r²SCAN run on ScMnCoSi₂ (space group I-4m2, no. 119) finished: E_form = -0.62 eV atom⁻¹